Computed values

B3LYP-D4/C-PCM with 12 explicit outer waters run on aqueous [NbOF(OH)3(H2O)]⁻, octahedral, singlet finished: mean Nb–F bond distance = 2.020 Å, mean Nb–O(oxido) bond length = 1.743 Å, mean Nb–O(hydroxo) distance = 2.006 Å, mean niobium–oxygen distance for inner-sphere water ligands = 2.505 Å, total number of HBs donated to the outer solvating waters = 5, n_HB accepted from outer-shell waters = 7